DFT results

At the r2SCAN level, Zn₂Ca₂Ba (space group P2₁/m) shows a mean net atomic charge of Ba from Bader analysis of 1.07 e, a mean net atomic charge of Ca from Bader analysis of 1.17 e and a mean net atomic charge of Zn from Bader analysis of -1.71 e.